We ran r2SCAN+rVV10 on a free-standing (111) film of 8 cation layers cut from monoclinic (P21/c) ZrO2 (with 4 H2O taken up on each face per 49 Å² cell) (remark: not checked against measurements; sensitive to the arrangement of H; the k-mesh can miss a band edge) and found that its EA (bulk band edge, mean of both faces) is 2.27 eV.
When a free-standing (110) slab of monoclinic (P21/c) Hf0.5Zr0.5O2 with 4 cation layers (Hf and Zr in alternate planes, bare) is calculated with HSE06 on r2SCAN+rVV10 geometries (remark: not checked against measurements; the k-mesh can miss a band edge), the EA (bulk band edge, mean of both faces) is 1.46 eV.
When an unsupported 6-cation-layer HfO2 (110) slab cleaved from the centrosymmetric orthorhombic Pbcn phase (indexed on a 4.9 × 5.7 × 5.2 Å cell, bare) is calculated with one-shot HSE06 on r2SCAN+rVV10 orbitals and geometries (remark: not checked against measurements; the k-mesh can miss a band edge), the EA (bulk band edge, mean of both faces) is 1.20 eV.